Task: estimate the GGA-PBEsol result for ordered AlP0.125As0.875 in R3m (remark: without LO-TO splitting).
Answer: highest Γ-point phonon frequency 438 cm^-1

Q: What does MACE-MPA-0 (machine-learned potential) give for GeSi5C2 in Amm2 (at 1.5 GPa) (remark: doubtful: it relaxed to a cell whose proportions differ from the given one's by over 8%; without LO-TO splitting)?
A: The highest Γ-point phonon frequency is 587 cm^-1.

Task: estimate the PET-OMat-S (machine-learned potential) result for BaHfSb2 in R-3m (remark: without LO-TO splitting).
Answer: highest Γ-point phonon frequency 136 cm^-1

Task: estimate the GGA-PBEsol result for Ga3B4P7 in I-4m2 (-2% biaxial strain in the (100) plane) (remark: without LO-TO splitting).
Answer: highest Γ-point phonon frequency 718 cm^-1

Q: What does HSE06 hybrid DFT give for Pd3Zn2Al in Cmmm (remark: without LO-TO splitting)?
A: The highest Γ-point phonon frequency is 292 cm^-1.

Q: What does HSE06 hybrid DFT give for Pd3S in Cmcm (remark: without LO-TO splitting)?
A: The highest Γ-point phonon frequency is 370 cm^-1.

Task: estimate the GGA-PBEsol result for CaTiF6 in Fm-3m (remark: without LO-TO splitting).
Answer: highest Γ-point phonon frequency 642 cm^-1

Task: estimate the MACE-MPA-0 (machine-learned potential) result for Nb2TiNi in P4mm (remark: without LO-TO splitting).
Answer: highest Γ-point phonon frequency 220 cm^-1